Calculated properties

Q: What does DFT (r2SCAN) give for BiLiLu2O6 (P21/c, #14)?
A: The formation energy is -2.57 eV per atom.

Task: estimate the DFT (r2SCAN) result for In2O6ScTa (P312, #149).
Answer: formation energy -2.64 eV per atom

Task: estimate the DFT (r2SCAN) result for Ba5OTl3 (P4/nmm, #129).
Answer: formation energy -0.94 eV per atom

Task: estimate the DFT (r2SCAN) result for Ca15PoS14 (Immm, #71).
Answer: formation energy -2.38 eV per atom